- Sr3KF6 (R-3m, no. 166): rev-vdW-DF2 volume 20.2 Å³ per atom
- AgLa3GeS7 (P6_3, no. 173): DFT-r2SCAN volume 23.4 Å³ per atom
- Sn2Tc5ReAs12 (Fmm2, no. 42): r2SCAN+rVV10 volume 17.1 Å³ per atom
- RbHTe (P63mc): DFT-r2SCAN volume 36.1 Å³ per atom
- IrNa4Ge (P4/nmm, no. 129): DFT-r2SCAN volume 28.7 Å³ per atom
- NaSr2ReO6 (P21/c): DFT-r2SCAN volume 13.5 Å³ per atom
- TlTaSe2 (P-6m2): DFT-r2SCAN volume 23.2 Å³ per atom
- AlNb2B2 (P4/mbm, no. 127): DFT-r2SCAN volume 11.9 Å³ per atom
- Be6Li6K8SiF30 (Pm-3, no. 200): r2SCAN+rVV10 volume 15.8 Å³ per atom
- Ga2Pt2Ca (I4/mmm, no. 139): DFT-PBE volume 19.6 Å³ per atom
- NbScB3 (Cmcm, no. 63): DFT-r2SCAN volume 10.5 Å³ per atom
- Sn2Rh3Ru3B (P-62m, no. 189): DFT-PBE volume 14.7 Å³ per atom
- CsCaAuHg3 (P3m1): DFT-PBEsol volume 30.4 Å³ per atom
- thallium metavanadate (R-3, no. 148): HSE06+D3 volume 15.5 Å³ per atom
- Pt2GaAl2 (P-3m1): rev-vdW-DF2 volume 16.3 Å³ per atom
- RuZr2N2 (I4/mmm, no. 139): DFT-r2SCAN volume 12.6 Å³ per atom